Simulation summary

MnRuP2 (space group P2_1/m, no. 11) was studied in PET-OMat-S (machine-learned potential), where its bulk modulus K equals 193 GPa. Within MACE-MPA-0 (machine-learned potential), Li2MgHg (space group P4/mmm, no. 123) is found to have a bulk modulus K of 30 GPa. TaNbAsP (space group Imm2, no. 44) was studied in PBEsol, where its bulk modulus K equals 197 GPa. SnGe4Si (space group Imm2, no. 44) was studied in PBEsol, where its bulk modulus K equals 65 GPa. Within rVV10, PdSe2O5 (space group C2/c) is found to have a bulk modulus K of 28 GPa. W5Au3 (space group Im-3m) was studied in EAM (force field) (remark: doubtful: the cell is unstable against strain in DFT), where its bulk modulus K equals 291 GPa. Mg5ZnAl4N8 (space group P1, no. 1) was studied in PET-OMAD-S+D3(BJ) (machine-learned potential), where its bulk modulus K equals 140 GPa. Within SevenNet-l3i5 (machine-learned potential), Y2Sc3N5 (space group C2/m, no. 12) is found to have a bulk modulus K of 177 GPa.